Q: What does PBEsol give for a neutral Va<sub>Ni</sub> center (next to 3 P) in AsLa<sub>2</sub>Ni<sub>2</sub>P in #187 (24-atom supercell, elemental reference states)?
A: The formation enthalpy is 1.00 eV.

Q: What does r2SCAN give for a neutral Va<sub>Se</sub> center (site 2 of 2) in ordered CdS<sub>0.5</sub>Se<sub>0.5</sub> in #25 (24-atom supercell, elemental reference states) (remark: doubtful: it includes the strain energy of another functional's geometry)?
A: The formation enthalpy is 2.98 eV.

Q: What does PET-OMat-S (machine-learned potential) give for a neutral Ir-on-Al antisite in CaIrAl4Si2 in P4/mmm (32-atom cell, from the pure elements)?
A: The formation enthalpy is 0.27 eV.

Task: estimate the r²SCAN+D3(BJ)-ATM result for a neutral Ag vacancy (site 3 of 4) in Au4Ag7Sb in C2/m (36-atom cell, from the pure elements).
Answer: formation enthalpy 0.32 eV

Task: estimate the PBEsol result for a neutral Va<sub>Y</sub> center (4-fold site) in InS<sub>2</sub>Y<sub>4</sub> in #11 (28-atom supercell, elemental reference states).
Answer: formation enthalpy 2.74 eV

Task: estimate the PBEsol result for a neutral B<sub>i</sub> center in Mo<sub>2</sub>PtRh in #123 (32-atom supercell, elemental reference states).
Answer: formation enthalpy 0.70 eV

Q: What does vdW-DF-cx give for a neutral Va<sub>Ba</sub> center (site 1 of 2) in Ba<sub>3</sub>MoO<sub>9</sub>Y<sub>2</sub> in #164 (30-atom supercell, elemental reference states) (remark: doubtful: it includes the strain energy of another functional's geometry)?
A: The formation enthalpy is 9.29 eV.

Task: estimate the vdW-DF2 result for a neutral N<sub>i</sub> center in Ir<sub>4</sub>La<sub>3</sub>P<sub>4</sub> in #71 (33-atom supercell, elemental reference states) (remark: doubtful: it includes the strain energy of another functional's geometry).
Answer: formation enthalpy 0.89 eV